| Compound | Symmetry | Functional | Result |
|---|---|---|---|
| Mg1 Ni10 Zr1 | #47 | DFT-r2SCAN | magnetisation 0.32 T; spin polarisation at Fermi level -49 % |
| Au2 Pd2 Pt1 | #12 | DFT-r2SCAN | magnetisation 0.067 T; spin polarisation at Fermi level -22 % |
| W2Co21B6 | Fm-3m | DFT-r2SCAN | magnetisation 1.02 T; spin polarisation at Fermi level -43 % |
| Sr2Pd2In | Immm | DFT-r2SCAN | magnetisation 0.031 T; spin polarisation at Fermi level 3 % |
| Am1 I1 S1 | #166 | r2SCAN+rVV10 | magnetisation 0.72 T |
| Pb<sub>2</sub>Eu<sub>2</sub>O<sub>7</sub> pyrochlore | - | DFT-r2SCAN | magnetisation 0.89 T |
| Na3Be2F8 | R-3m | DFT-r2SCAN | magnetisation 0.082 T; spin polarisation at Fermi level -100 % |
| Mn1 Pt5 Sc4 | #123 | DFT-r2SCAN | magnetisation 0.32 T; spin polarisation at Fermi level -7 % |
| Cs1 F6 U1 | #148 | r2SCAN+U | magnetisation 0.076 T |
| Sc2Ag2Al | Cmmm | DFT-r2SCAN | magnetisation 0.059 T; spin polarisation at Fermi level 27 % |
| InRhIrO6 | P-31c | DFT-r2SCAN | magnetisation 0.34 T; spin polarisation at Fermi level -100 % |
| CeSb2 | Cmce | r2SCAN+rVV10 | magnetisation 0.11 T; spin polarisation at Fermi level 66 % |
| Fe4 Ir1 Zr5 | #123 | DFT-r2SCAN | magnetisation 0.22 T; spin polarisation at Fermi level -21 % |
| Cu2 O24 P6 V3 W1 | #1 | r2SCAN+U | magnetisation 0.13 T; spin polarisation at Fermi level 100 % |
| Hf1 O6 Pu1 Sr2 | #12 | DFT-r2SCAN | magnetisation 0.32 T |
| Fe2P-type MnFeP | - | DFT-r2SCAN | magnetisation 1.53 T; spin polarisation at Fermi level 18 % |